GGA-PBE gives CdMg(111) in Pmma, no. 51 a surface energy γ of 0.57 J m-2.
r²SCAN predicts that Cu₂LiP(0001) in P3̄m1, no. 164 has a surface energy γ of 0.40 J m-2.
r²SCAN+rVV10 predicts that the (0001) surface of RbC2 in P63/mmc has a surface energy γ of 0.18 J m-2.
r²SCAN gives the (103) surface of YbPt2Si2 in I4/mmm a surface energy γ of 1.16 J m-2.
r²SCAN gives the (110) surface of Ba2PdBi in Fm-3m a surface energy γ of 0.18 J m-2.
r²SCAN+rVV10 gives the (001) surface of Lu3InSe6 in Fdd2 a surface energy γ of 0.49 J m-2.
GGA-PBE gives Al₂PtLi(331) in Fm3̄m, no. 225 a surface energy γ of 1.21 J m-2.
r²SCAN predicts that Mg₄NdCa₂Ge₄(121) in Imm2, no. 44 has a surface energy γ of 0.73 J m-2.
r²SCAN predicts that MoTiN₂(202̄3) in P6₃/mmc, no. 194 has a surface energy γ of 1.27 J m-2.
r²SCAN predicts that Rh₂CsGe₂(001) in I4/mmm, no. 139 (another cut) has a surface energy γ of 0.53 J m-2.
GGA-PBE gives AlAg₂Sc(111) in Fm3̄m, no. 225 a surface energy γ of 1.24 J m-2.
GGA-PBE gives TaPa₃(111) in Pm3̄m, no. 221 a surface energy γ of 1.50 J m-2.
GGA-PBE gives ZnCdPt₂(102) in P4/mmm, no. 123 a surface energy γ of 1.13 J m-2.
r²SCAN+rVV10 predicts that PtThGe₂Si(110) in I4mm, no. 107 has a surface energy γ of 1.33 J m-2.
GGA-PBE gives BeAu₂(001) in I4/mcm, no. 140 a surface energy γ of 0.88 J m-2.
r²SCAN+rVV10 predicts that ZrHf(100) in Pmma, no. 51 has a surface energy γ of 2.06 J m-2.
GGA-PBE gives PtCs(010) in Cmcm, no. 63 a surface energy γ of 0.11 J m-2.
GGA-PBE gives Pt₅Ba₄Cs(010) in Cmcm, no. 63 a surface energy γ of 0.13 J m-2.
GGA-PBE gives the (100) surface of Th3Ga2 in P4/mbm a surface energy γ of 1.25 J m-2.
GGA-PBE predicts that La₃Si₂(100) in P4/mbm, no. 127 has a surface energy γ of 0.90 J m-2.
r²SCAN+rVV10 gives SnAlLiSe₄(100) in I4̄, no. 82 a surface energy γ of 0.60 J m-2.
GGA-PBE predicts that VZrGe(111) in P4/nmm, no. 129 has a surface energy γ of 1.95 J m-2.
GGA-PBE gives Zn₂CuTe₃(130) in Cmc2₁, no. 36 a surface energy γ of 0.25 J m-2.
r²SCAN predicts that V₂ThSi₂(001) in I4/mmm, no. 139 has a surface energy γ of 2.04 J m-2.
r²SCAN gives the (01-15) surface of LiMgF3 in R3c a surface energy γ of 0.91 J m-2.
GGA-PBE predicts that ThLa₂N₃(110) in I4/mmm, no. 139 has a surface energy γ of 0.67 J m-2.
r²SCAN+rVV10 gives the (331) surface of Sc2RuAl in Fm-3m a surface energy γ of 1.83 J m-2.
r²SCAN gives Ni₄BaGe(010) in Cmmm, no. 65 (another cut, no spin) a surface energy γ of 1.14 J m-2.
r²SCAN gives VZrP(012) in Pnma, no. 62 a surface energy γ of 2.44 J m-2.
r²SCAN+rVV10 gives the (131) face of TlCl₃ (thallium trichloride) in Cmcm, no. 63 (remark: perhaps lowered by a distortion) a surface energy γ of 0.18 J m-2.
r²SCAN predicts that Au₂Th(0001) in P6/mmm, no. 191 has a surface energy γ of 1.19 J m-2.
r²SCAN+rVV10 gives Zn₃Rb₂O₄(001) in Ibam, no. 72 a surface energy γ of 0.59 J m-2.